Simulation summary

crystal & symmetry & system & method & remark & result \\
\hline
TaRe$_3$S$_4$Te$_4$ & R3m & Sb at the Ta position, 1 in 4 & HSE06 & - & N(E) within ~0.4 eV of E$_F$ 0.299 states/eV per atom \\
Ta$_3$W$_4$Mo$_2$ & P$\bar{3}$m1 & neutral Mo-on-Ta antisite defect (next to 1 Mo, 3 Ta and 4 W), 36-atom cell & r2SCAN & - & N(E) within ~0.4 eV of E$_F$ 0.446 states/eV per atom \\
MnPd$_6$Al & P4/mmm & neutral Mn-on-Pd antisite defect (next to 4 Mn and 8 Pd), 32-atom cell, from the pure elements & MACE-MPA-0 (machine-learned potential) & - & energy of formation -0.06 eV \\
TiMo$_2$Al$_8$ & Cm & Ta at the Ti position, 1 in 5 & PBEsol & - & N(E) within ~0.4 eV of E$_F$ 0.423 states/eV per atom \\
hafnium trisulfide & P2$_1$/m & Rh at the Hf position, 1 in 8 & r²SCAN+D3(BJ) & - & ΔE$_{sub}$ 5.73 eV \\
ZrNiGe & P63mc & (11-20) surface, 4.1 Å film & SevenNet-0 (machine-learned potential) & - & surface energy per unit area 1.82 J/m^2 \\
CrRu$_3$ & P6$_3$/mmc & - & rev-vdW-DF2 & - & N(E) within ~0.4 eV of E$_F$ 1.076 states/eV per atom \\
BaSrCl$_4$ & R$\bar{3}$m & O at the Cl position (10-fold site), 1 in 16 & r2SCAN & - & total spin magnetic moment of the cell 0.998 Bohr magnetons; maximum atom-resolved spin moment 0.742 Bohr magnetons \\
Ba$_3$LaTa$_2$O$_9$ & P$\bar{3}$m1 & Sb at the Ta position, 1 in 6 & HSE06 & - & ΔE$_{sub}$ 2.61 eV \\
Rb2AgCl7 & C2/m & (010) surface, 10.3 Å film & HISS & - & ionisation energy 8.28 eV \\
RbMoBr6 & R-3m & - & r2SCAN & - & lattice parameter a 10.10 angstrom; c lattice constant 9.054 angstrom; crystal density 4.112 g/cm3; nearest-neighbor distance averaged over all atoms 2.650 angstrom; mean Mo–neighbor distance (6 nearest neighbors) 2.501 angstrom \\
Fe2Co5Ni4Pd & C2/m & - & PBEsol & - & N(E) within ~0.4 eV of E$_F$ 1.014 states/eV per atom; spin polarization P close to the Fermi level -59.61 %; maximum atom-resolved spin moment 2.747 Bohr magnetons; enthalpy of mixing ΔH$_{mix}$ from the C2/m end members Fe$_2$Co$_5$Ni$_5$ and Fe$_2$Co$_5$Pd$_5$ 8.734 meV atom⁻¹ \\
AuNi3Sn3 & Cm & (010) surface, 8.0 Å film & r2SCAN & - & nearest-neighbor distance averaged over all atoms 2.531 angstrom; film thickness t from the outermost nuclear positions 6.439 angstrom; shortest interatomic distance 2.471 angstrom \\
MgLa$_{12}$In$_3$ & P4/mmm & neutral vacant La site (site 1 of 5), 32-atom cell & r2SCAN & - & N(E) within ~0.4 eV of E$_F$ 1.157 states/eV per atom \\
La$_2$CN$_3$Cl & Cmmm & - & DD-r²SCANH & - & theoretical widest band gap in the vicinity of the Fermi level 3.388 eV; theoretical E$_{LUMO}$ − E$_{HOMO}$ 3.388 eV \\
dimagnesium carbide & Fm$\bar{3}$m & Se at the Mg position, 3.85% Se & r2SCAN & doubtful: the cell's symmetry or starting geometry may have kept it from a lower structure & theoretical widest band gap in the vicinity of the Fermi level 1.014 eV; theoretical E$_{LUMO}$ − E$_{HOMO}$ 1.014 eV \\
YbCu$_4$Al$_8$ & Immm & neutral Cu-on-Al antisite defect (10-fold site), 26-atom cell, from the pure elements & PBEsol+D3(BJ) & doubtful: it includes the strain energy of another functional's geometry & energy of formation -0.22 eV \\
rubidium hafnium chloride & - & slab model of the (10$\bar{1}$1) surface, about 12 Å thick ({111} on the underlying cubic axes), with Cs for the outermost Rb & HSE06 & - & ionisation energy 7.62 eV \\
SrHN & Cmcm & (100) slab, 12.9 Å film & PBEsol & - & conduction band minimum below the vacuum level 1.40 eV \\
Au$_2$Ag$_3$ & R$\bar{3}$m & (10$\bar{1}$1) slab, 9.9 Å film & LDA & - & N(E) within ~0.2 eV of E$_F$ 0.313 states/eV per atom \\
iron monosilicide & Pm$\bar{3}$m & Hf at the Fe position, 1 in 16 & PBEsol & - & N(E) within ~0.4 eV of E$_F$ 0.562 states/eV per atom; spin polarization P close to the Fermi level 8.43 %; total spin magnetic moment of the cell 1.684 Bohr magnetons; maximum atom-resolved spin moment 0.184 Bohr magnetons \\
CdZn$_7$S$_7$Se & Pm & neutral vacant S site (site 7 of 7), 32-atom cell, from the pure elements & HSE06 & - & energy of formation 3.87 eV \\
Au$_7$Zn & Fm$\bar{3}$m & Ga at the Zn position, 1 in 4 & r2SCAN & - & ΔE$_{sub}$ 0.29 eV \\
Zr$_2$PtGe & P2$_1$/m & (100) slab, 10.2 Å film & HISS & doubtful: it includes the strain energy of another functional's geometry & surface energy per unit area 1.86 J/m^2 \\